First-principles data

- zinc-blende SiGe [F4̄3m], interstitial vanadium atom, an ordered alloy, charge +2, spin 3/2, about Td symmetry, nucleus: Ge with 4 Si at 2.39 to 2.40 Å, 4.91 Å from the atom with the most spin, mean of 4 alike: DD-PBE0 on HSE06 geometries (remark: the isotropic part lacks core polarization) isotropic component of the germanium-73 hyperfine tensor -3.47 MHz, ⁷³Ge axial hyperfine parameter b (defined by A∥ = a + 2b) -0.44 MHz
- diamond-cubic Ge [Fd-3m], interstitial Co, at the measured lattice, charge +1, spin 1, about Td symmetry, nucleus: Ge with 4 Ge at 2.45 to 2.49 Å and 1 Co at 2.85 Å, 2.85 Å from the atom with the most spin, mean of 6 alike: PBEsol on HSE06 geometries (remark: the isotropic part lacks core polarization) isotropic component of the germanium-73 hyperfine tensor -5.07 MHz, ⁷³Ge axial hyperfine parameter b (defined by A∥ = a + 2b) 0.31 MHz
- monoclinic ZrO2 [P21/c], Ge on Zr's site next to Si on Zr's site, charge +1, spin 1/2, about C1 symmetry, nucleus: Ge with 5 O at 1.80 to 1.93 Å, part of the defect, 4.77 Å from the atom with the most spin: PBEsol on HSE06 geometries (remark: the isotropic part lacks core polarization) isotropic component of the germanium-73 hyperfine tensor 0.12 MHz, ⁷³Ge axial hyperfine parameter b (defined by A∥ = a + 2b) -0.04 MHz
- hexagonal lanthanum oxide, Ge_{La}-F_{O}, charge -1, spin 1/2, on the O site with 4 La at a mean 2.39 Å, about C1 symmetry, nucleus: Ge with 2 O at 1.93 to 1.99 Å and 1 La at 3.24 Å, part of the defect and with the most spin: DD-PBE0 on HSE06 geometries (remark: this charge is never the stable one; the isotropic part lacks core polarization) isotropic component of the germanium-73 hyperfine tensor 44.5 MHz, ⁷³Ge axial hyperfine parameter b (defined by A∥ = a + 2b) -26.3 MHz